* C2TaZr2 (space group No. 15), (10-1) surface plane: r²SCAN work function 3.51 eV
* CoSc2 (space group No. 140), (211) surface plane: r²SCAN work function 2.96 eV
* ordered FeGa0.2Al0.8 (space group No. 123), (001) surface plane: r²SCAN work function 4.43 eV
* NiZn4Zr (space group No. 51), (211) surface plane, no spin: r²SCAN work function 4.25 eV